First-principles data

We ran r²SCAN+rVV10 on a free-standing (101) film of 4 cation layers cut from anatase (I41/amd) TiO2 (at -2% biaxial strain, bare) (remark: not checked against measurements) and found that its tension-positive in-plane stress of the strain-matched bulk in the direction of the 3.70 Å cell edge is -7.64 GPa, its normal stress in the film plane at 90° to the 3.70 Å cell edge for bulk material under identical strain (compression negative) is -4.35 GPa, its in-plane shear stress along the 3.70 Å cell axis (absolute value, bulk reference at the same strain) is 0.01 GPa, its surface stress f along the 3.70 Å cell axis (f > 0 for tension) is 2.24 N/m, its surface stress perpendicular to the 3.70 Å cell edge (tensile positive) is -0.86 N/m and its magnitude of the shear component of the surface stress along the 3.70 Å axis is 0.00 N/m.